Simulation summary

Formula & Symmetry & Method & Remark & Result \\
\hline
Ba₂Se₂S & Cmc2₁, No. 36 & GGA-PBEsol & doubtful & harmonic mean of the directional hole effective masses 0.496 m_e \\
PdAu₂In & F4̄3m, No. 216 & optB86b-vdW & - & enthalpy of formation -0.24 eV atom⁻¹ \\
ZrTiGeSi3 & C2 & HSE & - & DOS near E_F (about ±0.2 eV) 0.282 states/eV per atom \\
MnAl₂ & P4/mmm, No. 123 & GGA-PBEsol & without LO-TO splitting & top zone-centre optical mode 401 cm^-1 \\
CaRh₃SiGe & P6̄m2, No. 187 & r²SCAN & - & enthalpy of formation -0.85 eV atom⁻¹ \\
Ir2Al2Ge & P-3m1 & BEEF-vdW & - & V/N 16.0 Å^3/atom \\
Ta₂NbMo₂Rh & I4/mmm, No. 139 & r2SCAN+SOC & - & theoretical energy band gap 0.00 eV \\
SrCaSn2Te4 & P2/m & DD-PBE0 & - & theoretical energy band gap 1.50 eV \\